| Compound | Space group | System | Method | Adsorption energy of CO by BEEF-vdW [eV] |
|---|---|---|---|---|
| TaNb6Al | Cmmm | (100) surface plane, slab: large | BEEF-vdW, on RPBE's structures | -2.34 |